Calculated properties

Within DFT (r2SCAN), K₂₄Mo₁₁O₄₅ in Pm is found to have a net magnetic moment μ of 0.00 μB/atom.